compound  space group  case  method  remark  work function [eV]
Co2Sb (100) surface  P4/nmm, #129  3.7 Å thick layer  DFT-LDA  -  4.52
AgCuSn  I4/mmm  (001) surface, 6.4 Å film  DFT (PBE)  doubtful: the k-mesh, or the interpolation on it, may be too coarse  4.00
Hf5CN4 (110) surface  I4/m, #87  10.2 Å thick layer  DFT (PBE)  -  2.74
ScIr3  -  slab model of the (111) surface, ca. 9 Å thick, outermost scandium exchanged for lanthanum  r2SCAN meta-GGA  -  2.64